compound	space group	method	result
TlAmSe2	R-3m	r2SCAN+rVV10	Am–Se nearest-neighbor distance 2.92 Å; Tl–Se nearest-neighbor distance 3.30 Å
KAg₂PuCl₆	R3̄	r2SCAN+U	Ag–Cl nearest-neighbor distance 2.69 Å; Pu–Cl nearest-neighbor distance 2.74 Å; K–Cl nearest-neighbor distance 3.10 Å